Computed values

1. a-InGaZnO (In:Ga:Zn = 4:2:3), In atom (neighbours O at 2.09, 2.10 and 2.13 Å; nearest metal Ga at 3.29 Å; 1.86 Å from the defect) with the most spin in its sphere at an O vacancy holding one H (charge 0; as H on metal; the missing O was bonded to 3 In and 1 Zn; nearest metals In at 1.9 Å, In at 2.4 Å, Zn at 2.5 Å, In at 2.6 Å and Zn at 3.6 Å): LAK on r2SCAN geometries (remark: not checked against measurements; a learned potential made the glass; it may ionize in a larger cell; the isotropic part lacks core polarization; this form is never the stable one in HSE06) isotropic ¹¹⁵In hyperfine coupling 7033 MHz, principal ¹¹⁵In hyperfine value (smallest in size) 6930 MHz, principal ¹¹⁵In hyperfine value (middle in size) 6932 MHz, principal ¹¹⁵In hyperfine value (largest in size) 7237 MHz
2. a-In-Ga-O (cation ratio In:Ga = 1:5), In atom (neighbours O at 2.09, 2.14, 2.20, 2.26, 2.31 and 2.33 Å; H at 2.17 Å; nearest metal Ga at 2.92 Å; 2.17 Å from the defect) at an O vacancy with one H 3.3 Å away (charge 0; as H on metal; the missing O was bonded to 3 Ga; the metals nearest to the vacant site are Ga at 1.4 Å, Ga at 1.8 Å, Ga at 2.2 Å, Ga at 3.2 Å and Ga at 3.6 Å): LAK on r2SCAN geometries (remark: not checked against measurements; a learned potential made the glass; the isotropic part lacks core polarization; this form is never the stable one in HSE06) isotropic ¹¹⁵In hyperfine coupling 72.0 MHz, principal ¹¹⁵In hyperfine value (smallest in size) 69.0 MHz, principal ¹¹⁵In hyperfine value (middle in size) 69.3 MHz, principal ¹¹⁵In hyperfine value (largest in size) 77.7 MHz
3. amorphous InGaZnO$_4$ with a low mass density of 5.53 g cm⁻³, In atom (neighbours O at 2.09, 2.13, 2.16, 2.23, 2.26 and 2.51 Å; nearest metal Ga at 3.12 Å; 3.73 Å from the defect) at an O vacancy holding one H (charge 0; as H on metal; the missing O was bonded to 1 In, 1 Ga and 1 Zn; nearest metals Ga at 1.7 Å, Zn at 2.2 Å, In at 2.6 Å, Zn at 3.1 Å and Zn at 3.5 Å): r²SCAN (remark: not checked against measurements; a learned potential made the glass; this method's Ga and In couplings were 30 to 70% too small in two measured radicals; the isotropic part lacks core polarization; this form is never the stable one in HSE06) isotropic ¹¹⁵In hyperfine coupling 54.9 MHz, principal ¹¹⁵In hyperfine value (smallest in size) 54.1 MHz, principal ¹¹⁵In hyperfine value (middle in size) 54.4 MHz, principal ¹¹⁵In hyperfine value (largest in size) 56.3 MHz
4. a-InGaZnO (In:Ga:Zn = 2:3:1), In atom (neighbours O at 2.08, 2.09, 2.10 and 2.18 Å; nearest metal Ga at 2.96 Å; 1.67 Å from the defect) with the most spin in its sphere at an O vacancy with one H 4.0 Å away (charge 0; as H on metal; the missing O was bonded to 2 In and 2 Ga; the metals nearest to the vacant site are In at 1.7 Å, Zn at 1.8 Å, Ga at 2.2 Å, Ga at 3.2 Å and Ga at 3.6 Å): LAK on r2SCAN geometries (remark: not checked against measurements; a learned potential made the glass; it may ionize in a larger cell; the isotropic part lacks core polarization; this form is never the stable one in HSE06) isotropic ¹¹⁵In hyperfine coupling 1644 MHz, principal ¹¹⁵In hyperfine value (smallest in size) 1565 MHz, principal ¹¹⁵In hyperfine value (middle in size) 1572 MHz, principal ¹¹⁵In hyperfine value (largest in size) 1795 MHz
5. amorphous In-Ga oxide (In:Ga = 1:1), In atom (neighbours O at 2.01, 2.06, 2.09, 2.27 and 2.54 Å; nearest metal Ga at 3.30 Å; 3.92 Å from the defect) at an O vacancy with one H 3.2 Å away (charge 0; as H on metal; the missing O was bonded to 1 In and 2 Ga; the metals nearest to the vacant site are In at 1.6 Å, Ga at 2.0 Å, Ga at 2.7 Å, Ga at 3.5 Å and In at 3.7 Å): r²SCAN (remark: not checked against measurements; a learned potential made the glass; this method's Ga and In couplings were 30 to 70% too small in two measured radicals; the isotropic part lacks core polarization; this form is never the stable one in HSE06) isotropic ¹¹⁵In hyperfine coupling 66.0 MHz, principal ¹¹⁵In hyperfine value (smallest in size) 63.9 MHz, principal ¹¹⁵In hyperfine value (middle in size) 64.2 MHz, principal ¹¹⁵In hyperfine value (largest in size) 70.0 MHz
6. amorphous In-Ga-Zn oxide (In:Ga:Zn = 1:3:6), In atom (neighbours O at 2.12, 2.17, 2.19 and 2.52 Å; nearest metal Zn at 3.09 Å; 2.81 Å from the defect) with the most spin in its sphere at an O vacancy holding one H (charge 0; as H on metal; the missing O was bonded to 1 In, 1 Ga and 2 Zn; nearest metals Ga at 1.9 Å, Zn at 2.0 Å, Zn at 2.3 Å, In at 2.8 Å and Ga at 3.6 Å): HSE06 on r2SCAN geometries (remark: not checked against measurements; a learned potential made the glass; it may ionize in a larger cell; this method's Ga and In couplings were 30 to 70% too small in two measured radicals; the isotropic part lacks core polarization; this form is never the stable one in HSE06) isotropic ¹¹⁵In hyperfine coupling 6263 MHz, principal ¹¹⁵In hyperfine value (smallest in size) 6194 MHz, principal ¹¹⁵In hyperfine value (middle in size) 6198 MHz, principal ¹¹⁵In hyperfine value (largest in size) 6395 MHz
7. amorphous In-Ga-Zn oxide (In:Ga:Zn = 4:1:1), In atom (neighbours O at 2.07, 2.11, 2.13, 2.17, 2.19 and 2.47 Å; nearest metal In at 3.23 Å; 5.08 Å from the defect) at an O vacancy with one H 2.0 Å away (charge 0; as H on metal; the missing O was bonded to 3 In and 1 Zn; the metals nearest to the vacant site are In at 1.9 Å, Ga at 1.9 Å, In at 2.5 Å, In at 3.0 Å and Zn at 3.0 Å): LAK on r2SCAN geometries (remark: not checked against measurements; a learned potential made the glass; the structure isn't a minimum in HSE06; it may ionize in a larger cell; the isotropic part lacks core polarization; this form is never the stable one in HSE06) isotropic ¹¹⁵In hyperfine coupling 27.6 MHz, principal ¹¹⁵In hyperfine value (smallest in size) 26.8 MHz, principal ¹¹⁵In hyperfine value (middle in size) 27.1 MHz, principal ¹¹⁵In hyperfine value (largest in size) 28.7 MHz
8. a-InGaZnO (In:Ga:Zn = 3:1:1), In atom (neighbours O at 2.14, 2.15, 2.21, 2.26, 2.27 and 2.31 Å; nearest metal Ga at 3.21 Å; 4.72 Å from the defect) at an O vacancy holding one H (charge 0; as H on metal; the missing O was bonded to 3 In; nearest metals In at 2.0 Å, In at 2.1 Å, In at 2.1 Å, Ga at 3.5 Å and In at 3.8 Å): LAK on r2SCAN geometries (remark: not checked against measurements; a learned potential made the glass; it may ionize in a larger cell; the isotropic part lacks core polarization; this form is never the stable one in HSE06) isotropic ¹¹⁵In hyperfine coupling 91.0 MHz, principal ¹¹⁵In hyperfine value (smallest in size) 89.0 MHz, principal ¹¹⁵In hyperfine value (middle in size) 89.0 MHz, principal ¹¹⁵In hyperfine value (largest in size) 96.0 MHz
9. a-InGaZnO (In:Ga:Zn = 3:2:1), In atom (neighbours O at 2.05, 2.22, 2.29, 2.36, 2.42 and 2.51 Å; nearest metal Zn at 3.04 Å; 2.57 Å from the defect) with the most spin in its sphere at an O vacancy holding one H (charge 0; as H on metal; the missing O was bonded to 4 In; nearest metals In at 2.1 Å, In at 2.1 Å, In at 2.1 Å, In at 2.6 Å and In at 2.9 Å): LAK on r2SCAN geometries (remark: not checked against measurements; a learned potential made the glass; it may ionize in a larger cell; the isotropic part lacks core polarization; this form is never the stable one in HSE06) isotropic ¹¹⁵In hyperfine coupling 2659 MHz, principal ¹¹⁵In hyperfine value (smallest in size) 2594 MHz, principal ¹¹⁵In hyperfine value (middle in size) 2595 MHz, principal ¹¹⁵In hyperfine value (largest in size) 2787 MHz